According to HSE06+D3(BJ)-ATM, La<sub>2</sub>ScTiO<sub>6</sub> [I4/m] has a maximum spin magnetic moment on a single atom of 0.552 Bohr magnetons.
At the PBEsol level, Cr<sub>3</sub>PtN [Pm-3m] (spin-restricted) shows an average volume per atom of 10.9 Å^3/atom.
At the PBEsol level, CdPbSeTe [P3m1] (remark: without LO-TO splitting) shows a maximum zone-center phonon frequency (no LO-TO splitting) of 170 cm-1.
At the PET-OMAD-S (machine-learned potential) level, MgPbZr2S6 [Pmm2] (+1% biaxial strain in the (100) plane, other dimensions held) shows a strain-induced change in total energy of 1.823 meV atom⁻¹ and an average in-plane stress (tensile positive) of 0.781 GPa.
According to MACE-MPA-0+D3(BJ) (machine-learned potential), Al3P2As [P3m1] (-3.6% uniaxial strain along [0001]) has a strain-induced change in total energy of 11.91 meV atom⁻¹ and a σ<sub>uniaxial</sub> (tensile > 0) of -4.946 GPa.
According to PET-MAD-S 1.6 (machine-learned potential), In<sub>2</sub>GaAl<sub>2</sub>N<sub>5</sub> [R3m] has a ΔH<sub>f</sub> of -0.73 eV atom⁻¹.
At the PBE level, TeCrO6 [#6] (remark: doubtful) shows a hole conductivity effective mass (directional harmonic mean) of 6.991 mₑ.
According to LDA, Hf<sub>2</sub>Ru<sub>3</sub>N<sub>5</sub> [I4/mmm] has a magnetic moment of 0.07 Bohr magnetons per atom.
According to HSE06@PBE, 2H-gallium monosulfide (initial structure: P63/mmc) has a computed lowest direct band-gap energy E<sub>dir</sub> of 2.544 eV. In experiments on it, the smallest direct gap is 3.1 eV (hexagonal layered).
At the WC level, Mo<sub>4</sub>AlS<sub>8</sub> [F-43m] shows a density of states N(E) averaged over approximately E<sub>F</sub> ± 0.4 eV of 0.514 states/eV per atom.
According to PBE, SnGeSi<sub>6</sub> [P-42m] (+2.25% uniaxial strain parallel to [110]) has a mean transverse strain ε<sub>trans</sub> of -0.470 %.
At the PBEsol level, MgZnSSe [P3m1] (ε<sub>biax</sub> = -1.2% in the (0001) plane) shows an average volume per atom of 22.2 Å^3/atom.